When an O atom (bonded to 2 In and 1 Ga at 1.84 to 2.20 Å) in a-InGaZnO4 obtained at a quenching rate of 270 K ps⁻¹ (quenched sample no. 2, free of defects) is calculated with HSE06 on r²SCAN geometries (remark: such values missed their lab check; a learned potential made the glass), the C_Q (e²qQ/h) of ¹⁷O is 5.64 MHz.